First-principles data

r²SCAN run on cubic Al in Fm-3m, pair formed by an off-center S_Al substitutional defect and an interstitial O atom, 108-site supercell finished: pair separation r(O–S) for the most stable structure identified = 3.01 angstrom